Ga2V2O7 [C2/m], (110) surface, 4.9 Å film | r2SCAN+rVV10 | magnetic moment 0.18 μB/atom
HfVS2Se2 [Cm] | PBEsol+SOC | magnetic moment 0.18 μB/atom
intermetallic Ti2RuNi2Al5 [P4/mmm], (110) face, 4.1 Å film | r2SCAN | magnetic moment 0.21 μB/atom
intermetallic TaCo4 [I4/m] | PBEsol | magnetic moment 0.66 μB/atom
intermetallic VAu8 [I4/mmm], (001) face, 6.0 Å film | HSE12s (remark: not the ground state) | magnetic moment 0.34 μB/atom
intermetallic Mg4Co [C2/c], (001) face, 3.9 Å film | HSE06 | magnetic moment 0.31 μB/atom
MgMnSTe [Pmc21] | HSE06 | magnetic moment 1.25 μB/atom
intermetallic CrAl4 [I4/m], (110) face, 9.1 Å film | r2SCAN | magnetic moment 0.64 μB/atom